First-principles data

crystal; symmetry; system; functional; remark; result
Hf₂MoC₂N; Imm2, orthorhombic; -; r²SCAN+SOC; -; computed bandgap 0.00 eV
Cd₃MgSe₄; R3m, rhombohedral; -; HSE; -; Debye characteristic temperature from elastic data 201.5 K
In4Al3N2As5; R3m; on the lattice of In4Ga3N2As5; r²SCAN; -; computed bandgap 0.00 eV
Zr₂BC; Cmcm, orthorhombic; -; GGA-PBEsol; -; "mean density of states in a window of roughly ±0.2 eV centred on E_F 0.366 states/eV per atom; Hill-averaged shear modulus G_H 141.5 GPa; Hill-averaged Young's modulus 345.0 GPa; VRH Poisson's ratio 0.219; longitudinal sound speed in the polycrystalline material 7.800 km/s; aggregate shear-wave velocity V_S 4.677 km/s"
AuRhO₂; R-3m, rhombohedral; shear strain of +1.8% between the [1-100] and [0001] directions; HSE; -; computed bandgap 1.71 eV
HfAgSi2; P4/nmm; -; HISS; -; lowest optical phonon frequency at Γ (imaginary shown as negative) 64.78 cm^-1
BaMn₂F₆; P-31m, trigonal; moments aligned ↑↑↓; B3PW91; -; "highest spin moment of any atom 4.630 μ_B; relative total energy (ferromagnetic start = 0) -0.071 meV per Mn atom"
Au₂NbSe; R-3m, rhombohedral; -; r²SCAN; -; volume per atom 20.7 Å³/atom
C₁₀H₁₂As₂O₄; P-1, triclinic; -; PBEsol+D3(BJ); doubtful; harmonic mean of the directional hole effective masses 5.976 m₀
MnPd7; R-3m; -; WC; -; magnetization M 0.00 Bohr magnetons per atom
LiAlO₂; Aem2, orthorhombic; -; GGA-PBEsol; -; computed bandgap 3.34 eV
NbPt₄Se₈Te₂; P3m1, trigonal; -; rVV10; -; "elastic constant C33 38.32 GPa; elastic constant C44 20.55 GPa; VRH Poisson's ratio 0.270"